First-principles data

Calculations on a Zr-for-Hf substitution in monoclinic hafnium oxide (space group P2₁/c) (net spin 0 μB at charge 0 and 1 μB at charge -1) with HISS yield a total mass-weighted distortion ΔQ (0/-1) of 1.62 amu^½ Å and a maximum ionic displacement between the 0 and -1 charge states of 0.17 Å.